Simulation summary

corundum (alumina), oxygen-site chlorine next to aluminum-site yttrium / HSE06 / trap level Et − Ev (2+/+): 0.28 eV / trap depth Ec − Et (2+/+): 7.83 eV
Ba2Hf3O8 [C2/m], barium self-interstitial / HSE06 (remark: further charges may be stable) / trap level Et − Ev (2+/+): 4.93 eV / trap depth Ec − Et (2+/+): 0.77 eV
silver metagermanate [P212121], silver self-interstitial / r²SCAN with HSE06 band edges / trap level Et − Ev (+/0): 1.23 eV / trap depth Ec − Et (+/0): 0.08 eV
Na2Ba2UO2S4 [P-1], sodium vacancy defect / DD-RSH-CAM (remark: further charges may be stable) / trap level Et − Ev (0/-): 0.87 eV / trap depth Ec − Et (0/-): 2.79 eV
ZnBeSi2N4 [I-4], beryllium vacancy defect / HSE06 / trap level Et − Ev (2+/+): 0.23 eV / trap depth Ec − Et (2+/+): 4.55 eV / trap level Et − Ev (+/0): 0.99 eV / trap depth Ec − Et (+/0): 3.80 eV / trap level Et − Ev (0/-): 1.00 eV / trap depth Ec − Et (0/-): 3.78 eV
Ba2ZnN2 [I4/mmm], barium self-interstitial / HSE06 (remark: further charges may be stable) / trap level Et − Ev (2+/+): 1.23 eV / trap depth Ec − Et (2+/+): 0.05 eV / trap level Et − Ev (+/0): 1.26 eV / trap depth Ec − Et (+/0): 0.01 eV
Ni2Sc2O7 [Fd-3m], scandium vacancy defect / HSE06 (remark: further charges may be stable) / trap level Et − Ev (3+/2+): 0.47 eV / trap depth Ec − Et (3+/2+): 1.53 eV / trap level Et − Ev (2+/0): 0.48 eV / trap depth Ec − Et (2+/0): 1.52 eV / trap level Et − Ev (0/2-): 0.84 eV / trap depth Ec − Et (0/2-): 1.16 eV
Mg6TiO8 [Fm-3m], Li on Mg's site / HSE06 (remark: further charges may be stable) / trap level Et − Ev (0/-): 0.64 eV / trap depth Ec − Et (0/-): 4.83 eV